Computed values

Q: What does r²SCAN give for P on O's site in alpha-quartz SiO2 (space group P3221) (charge 0, C1 symmetry)?
A: The mean distance from P to 2 Si neighbours (for the defect's P) is 2.162 Å and the net spin moment is 1 μB.